Compound & System & Theory & Remark & Result \\
\hline
sublimation 1/2 Ga2(dmae)2Cl4(s) → GaC4Cl2H10NO(g) & molecular crystal, space group P21/c, 2 formula units per primitive cell & r2SCAN-D4//rev-vdW-DF2 & the same calculation in rev-vdW-DF2 missed its lab check on differences between like compounds & static-lattice sublimation energy 143.3 kJ/mol; Δ_subH at 298 K 136.9 kJ/mol \\
solid Ti(C16H34N2O2)(OiPr)2 (C16H34N2O2 has SMILES CN(CCN(C)CC([O-])C(C)(C)C)CC([O-])C(C)(C)C) & molecular crystal, space group P-1, 2 formula units per primitive cell & rev-vdW-DF2 & this method missed its lab check on differences between like compounds; this functional's sublimation energies depend on the pseudopotentials & static-lattice sublimation energy 138.2 kJ/mol; latent heat of sublimation at 298 K, estimated by subtracting 2RT from the static energy 133.2 kJ/mol; intermolecular cohesive energy (molecules fixed in their crystal conformation) 143.9 kJ/mol; energy change on relaxing an isolated molecule from its crystal geometry -5.7 kJ/mol \\